Computed values

- Al2O3 (amorphous, bare surface), surface Al atom (bonded to 4 O, and to Cl of the adsorbate; 1.0 Å below the adsorbate-free surface's top heavy atom) beside reacted TiCl4 (split into Cl3Ti (on Al and O) and Cl (on Al)), adsorbate coverage of 0.90 per nm²: r²SCAN+rVV10 (remark: one small patch, and a learned potential made the glass; other products may be lower) shortest Al–O bond 1.80 Å, max. Al-O bond distance 1.92 Å, Al(surface)-Cl(adsorbate) bond distance 2.22 Å